First-principles data

We ran rev-vdW-DF2 on subsurface interstitial N under the Al-terminated θ-CuAl2(001) surface (the most weakly bound atom of an adsorbed layer of 9.6 N atoms/nm² (7 per cell), with the others left on the surface, most stable site 2.15 to 4.3 Å deep) (remark: the layer reconstructs the surface, and other reconstructions may be lower; a whole plane shifted sideways, so it may depend on the slab's size; metastable, as a structure with another adatom moved lies lower) and found that its N local vibrational mode (LVM) frequency, lowest of three, host frozen is 489 1/cm, its frequency ν of the second stiffest of the three localized N modes with the host held fixed is 572 1/cm and its N local vibrational mode (LVM) frequency, highest of three, host frozen is 586 1/cm. We ran rev-vdW-DF2 on the transition state for diffusion of N into the stepped Ir(211) surface (N coverage 1.4 atoms/nm², between the most stable subsurface sites at depths of up to 2.15 Å and 2.15–4.3 Å) and found that its lower transverse-mode frequency of nitrogen in the rigid-lattice approximation is 679 1/cm and its higher of the two N vibrational frequencies perpendicular to the path (host atoms fixed) is 836 1/cm.